At the r2SCAN level, an O atom (bonded to 1 In and 2 Ga; 3.85 Å from the defect) at an O vacancy (charge +2; the missing O was bonded to 1 In and 2 Ga; nearest metals Ga at 2.1 Å, Ga at 2.4 Å, In at 2.5 Å, Ga at 3.6 Å and Ga at 3.6 Å) in amorphous indium-gallium oxide (1:5 In:Ga) (remark: not checked against measurements; a learned potential made the glass; includes a lasting rearrangement of the glass; without the cell's charged background, about 0.2 eV higher per unit of positive charge; with the core hole its sign may differ) shows an initial-state O 1s binding-energy shift (relative to its element's mean in the defect-free film) of -0.28 eV and an initial-state O 1s binding-energy shift (relative to the same atom without the defect) of -0.10 eV.
At the r2SCAN level, an O atom (bonded to 3 In; to 3 In and 1 Zn without the defect; 3.37 Å from the defect) at an O vacancy with one H 3.6 Å away (charge -1; as H on metal; the missing O was bonded to 1 In, 2 Ga and 1 Zn; the metals nearest to the vacant site are Ga at 1.3 Å, In at 1.7 Å, Zn at 2.7 Å, Ga at 3.1 Å and Zn at 3.3 Å) in amorphous In-Ga-Zn oxide (In:Ga:Zn = 2:1:3) (remark: not checked against measurements; a learned potential made the glass; metals trap two of the electrons, and in HSE06 such forms are almost never as stable as charge +1; without the cell's charged background, about 0.2 eV higher per unit of positive charge; with the core hole its sign may differ) shows an initial-state O 1s binding-energy shift (relative to its element's mean in the defect-free film) of -0.28 eV and an initial-state O 1s binding-energy shift (relative to the same atom without the defect) of -0.15 eV.
According to r2SCAN, an O atom (bonded to 1 In and 2 Ga; 2.96 Å from the defect) at an O vacancy (charge +2; the missing O was bonded to 1 In, 1 Ga and 1 Zn; nearest metals Zn at 2.4 Å, Ga at 2.8 Å, In at 2.9 Å, Ga at 3.1 Å and Ga at 3.2 Å) in amorphous In-Ga-Zn oxide (In:Ga:Zn = 1:2:1) (remark: not checked against measurements; a learned potential made the glass; without the cell's charged background, about 0.2 eV higher per unit of positive charge; with the core hole its sign may differ) has an initial-state O 1s binding-energy shift (relative to its element's mean in the defect-free film) of 0.92 eV and an initial-state O 1s binding-energy shift (relative to the same atom without the defect) of 0.35 eV.
According to r2SCAN, an O atom (bonded to 4 In; 3.13 Å from the defect) at an O vacancy (charge 0; the missing O was bonded to 3 In; nearest metals In at 1.3 Å, In at 1.7 Å, In at 3.4 Å, Zn at 3.5 Å and In at 3.5 Å) in amorphous indium-zinc oxide (2:1 In:Zn) (remark: not checked against measurements; a learned potential made the glass; the structure isn't a minimum in HSE06; it may ionize in a larger cell; includes a lasting rearrangement of the glass; with the core hole its sign may differ) has an initial-state O 1s binding-energy shift (relative to its element's mean in the defect-free film) of -0.04 eV and an initial-state O 1s binding-energy shift (relative to the same atom without the defect) of -0.23 eV.
According to r2SCAN, an O atom (bonded to 4 Zn; 1.67 Å from the defect) at interstitial H (charge +1; as a hydroxyl; nearest metals Zn at 2.3 Å, Zn at 2.4 Å, Zn at 2.5 Å, Zn at 2.5 Å and Zn at 2.8 Å) in amorphous In-Zn oxide (In:Zn = 1:5) (remark: not checked against measurements; a learned potential made the glass; without the cell's charged background, about 0.2 eV higher per unit of positive charge; with the core hole its sign may differ) has an initial-state O 1s binding-energy shift (relative to its element's mean in the defect-free film) of 0.25 eV and an initial-state O 1s binding-energy shift (relative to the same atom without the defect) of 0.27 eV.
According to r2SCAN, an O atom (bonded to 2 In and 2 Ga; 3.62 Å from the defect) at an O vacancy holding one H (charge -1; as H on metal; the missing O was bonded to 3 In and 1 Ga; nearest metals In at 1.6 Å, Ga at 1.7 Å, In at 2.4 Å, In at 2.4 Å and Ga at 3.6 Å) in amorphous indium-gallium oxide (1:1 In:Ga) (remark: not checked against measurements; a learned potential made the glass; metals trap two of the electrons, and in HSE06 such forms are almost never as stable as charge +1; without the cell's charged background, about 0.2 eV higher per unit of positive charge; with the core hole its sign may differ) has an initial-state O 1s binding-energy shift (relative to its element's mean in the defect-free film) of 0.34 eV and an initial-state O 1s binding-energy shift (relative to the same atom without the defect) of 0.15 eV.
At the r2SCAN level, an O atom (bonded to 4 In; 3.01 Å from the defect) at an O vacancy holding two H (charge 0; as two H on metals; the missing O was bonded to 2 In and 2 Zn; nearest metals Zn at 1.9 Å, In at 2.4 Å, Zn at 2.6 Å, In at 2.8 Å and Zn at 3.0 Å) in amorphous indium-zinc oxide (1:2 In:Zn) (remark: not checked against measurements; a learned potential made the glass; with the core hole its sign may differ) shows an initial-state O 1s binding-energy shift (relative to its element's mean in the defect-free film) of 0.28 eV and an initial-state O 1s binding-energy shift (relative to the same atom without the defect) of 0.19 eV.
At the r2SCAN level, an O atom (bonded to 3 Ga and 1 Zn; 2.42 Å from the defect) at interstitial H (charge -1; as H on metal; nearest metals Ga at 1.6 Å, Ga at 1.6 Å, Ga at 2.5 Å, Ga at 3.1 Å and Ga at 3.3 Å) in amorphous 1:4:1 indium-gallium-zinc oxide (remark: not checked against measurements; a learned potential made the glass; usually not the lowest form at this charge; includes a lasting rearrangement of the glass; without the cell's charged background, about 0.2 eV higher per unit of positive charge; with the core hole its sign may differ) shows an initial-state O 1s binding-energy shift (relative to its element's mean in the defect-free film) of -0.66 eV and an initial-state O 1s binding-energy shift (relative to the same atom without the defect) of -0.03 eV.